Calculated properties

Crystal & Space group & Case & Functional & Remark & Result & measured \\
\hline
MnLi$_{2}$S$_{2}$ & I2$_{1}$2$_{1}$2$_{1}$, orthorhombic & - & r2SCAN & - & volume per atom 18 Å3/atom & - \\
PdHgRb$_{2}$F$_{6}$ & P2$_{1}$/c, monoclinic & - & r2SCAN & - & heat of formation -2.1 eV/atom & - \\
Ba2N & R-3m & - & rev-vdW-DF2 & - & depth of the highest occupied state below the vacuum level in an isolated layer 3.10 eV; vacuum-level shift from one side of a freestanding layer to the other 0.00 eV; calculated ΔE$_{g}$ (free-standing 1L − bulk) 0.00 eV; 2D magnetization M$_{2D}$ of a freestanding layer 0 μB per nm²; exfoliation energy normalised by in-plane area 41.6 meV/Å^2 & - \\
WGd$_{6}$O$_{12}$ & R$\bar{3}$, rhombohedral & - & r²SCAN+U & - & heat of formation -3.6 eV/atom & WGd6O12 (phase not stated): formation enthalpy -6410.3 kJ/mol (298 K) \\
Tc$_{2}$NbSb & Fm$\bar{3}$m, cubic & (111) surface plane & r²SCAN+rVV10 & - & surface energy 2.7 J m-2 & - \\
cubic double perovskite WMnSr$_{2}$O$_{6}$ & - & - & r²SCAN+U & - & net spin moment 0.0 μB per atom & - \\
AlAsTe$_{3}$ & P2$_{1}$/m, monoclinic & - & vdW-DF3-opt2 & - & crystallographic density D$_{x}$ 5.11 g cm⁻³; ΔE vs. competing phases 42 meV/atom & - \\
Mg3Fe9Cr4O24 & P1 & - & r2SCAN & - & maximum atomic magnetic moment μ$_{max}$ 3.75 μB; volume magnetization μ$_{0M}$ 0.00 T; min(E$_{non}$-FM) − E$_{FM}$ -189 meV per magnetic atom & - \\
RuCaSi & P4/nmm, tetragonal & - & r2SCAN & - & crystallographic density D$_{x}$ 4.68 g cm⁻³; ΔE vs. competing phases -66 meV/atom; cohesive energy (E$_{coh}$) 5.07 eV/atom; DOS at E$_{F}$ 0.32 per eV per atom & - \\
MnLi$_{2}$O$_{2}$ & P$\bar{3}$m1, trigonal & compare: mixture & PBEsol against the same mixture & - & formation energy with respect to competing phases (PBEsol) 186 meV/atom & - \\
Na2FeTeO6 & C2 & - & r²SCAN+U & - & heat of formation -1.6 eV/atom & - \\
RhLaTe & Pnma, orthorhombic & - & r2SCAN & - & volume per atom 25 Å3/atom & - \\
SnZr$_{2}$GeTe$_{2}$ & I4/mmm, tetragonal & - & r2SCAN & - & crystallographic density D$_{x}$ 7.48 g cm⁻³; ΔE vs. competing phases 62 meV/atom; cohesive energy (E$_{coh}$) 4.62 eV/atom; DOS at E$_{F}$ 0.25 per eV per atom & - \\
BiCaO$_{2}$I & Cmcm, orthorhombic & - & r²SCANh & - & volume per atom 22 Å3/atom & - \\
IrOF4 & C2221 & - & r²SCAN+rVV10 & - & heat of formation -1.4 eV/atom & - \\
Ca3GdSbTe3 & Pm-3m & - & r2SCAN & the magnetic order is undecided & maximum atomic magnetic moment μ$_{max}$ 7.03 μB; volume magnetization μ$_{0M}$ 0.32 T; magnitude of the spin polarization at the Fermi level 22 %; min(E$_{non}$-FM) − E$_{FM}$ 1 meV per magnetic atom & - \\